Calculated properties

HfZr2O5Te (space group Pmmn) was studied in r²SCAN+rVV10, where its D_calc equals 7.58 g/cm^3, its energy relative to competing phases equals 46 meV atom⁻¹ and its cohesive energy equals 7.25 eV/atom.
Tl2Ag3InTe4 (space group Pmc21, #26) was studied in HSE06 hybrid DFT, where its theoretical energy gap equals 0.58 eV.
CsK2Zn3Sb3 (space group P63/mcm, #193) was studied in r²SCAN+rVV10, where its magnetic moment per atom equals 0.00 μB/atom.
C5H3N2Cl5 (space group P1, #1) was studied in r2SCAN meta-GGA, where its enthalpy of formation equals -0.11 eV/atom.
Within r2SCAN meta-GGA, CuIr3SiS7 (space group P63) is found to have an enthalpy of formation of -0.31 eV/atom.
Mn2PtBe3 (space group P63/mmc, #194) was studied in DFT (PBE), where its largest atom-resolved magnetic moment equals 3.10 μB, its saturation magnetic polarisation Js equals 0.00 T, its unsigned degree of spin polarisation at EF equals 0.0 % and its energy advantage of parallel spin alignment over the best alternative arrangement equals -270 meV per magnetic atom.
Within r2SCAN meta-GGA, MgTiNi2H6 (space group Amm2, #38) is found to have an energy of antiparallel relative to parallel spins with identical cell and atomic positions of 2.5 meV per magnetic atom, a shift in FM stabilisation energy relative to antiparallel order for each 1% of volume expansion of -0.02 meV per magnetic atom, a ratio of local moment magnitudes in the ferromagnetic state to those in the antiferromagnetic state of 0.91 and a relative volume excess of the ferromagnetic state over the antiparallel spin state of -0.01 %.
Ba3FeNb2O9 (space group P-3m1, #164) was studied in r²SCAN+U, where its D_calc equals 6.37 g/cm^3 and its energy relative to competing phases equals -26 meV atom⁻¹.
La8Ru3I2Cl2 (space group C2/m, #12) was studied in r²SCAN+rVV10, where its D_calc equals 6.18 g/cm^3, its energy relative to competing phases equals 32 meV atom⁻¹, its cohesive energy equals 5.00 eV/atom and its N(EF) equals 0.51 per eV per atom.
Within DFT (PBE), Mn2TaSi (space group Fm-3m, #225) is found to have a volume per atom of 12.6 Å3/atom.
PdPtSi (space group Pnma, #62) was studied in the RPA on formation and cohesion (on PBEsol's orbitals), where its random-phase-approximation (RPA) formation energy equals -0.72 eV/atom.
Within HSE06 hybrid DFT, TeS7Cl2 (space group Cm, #8) is found to have a theoretical direct band gap of 3.20 eV.
K2Mg(CO3)2 (space group R-3m) was studied in PBE0, where its magnetic moment per atom equals 0.00 μB/atom.
Ba2VSi2O7Te (space group Pba2) was studied in r²SCAN+U, where its incompressibility equals 94 GPa.
Tl2SCl6 (space group Fm-3m) was studied in r²SCAN+rVV10, where its magnetic moment per atom equals 0.00 μB/atom.
La2SbAs (space group I41/amd, #141) was studied in r2SCAN meta-GGA, where its D_calc equals 6.04 g/cm^3, its energy relative to competing phases equals 32 meV atom⁻¹, its cohesive energy equals 4.97 eV/atom and its N(EF) equals 0.03 per eV per atom.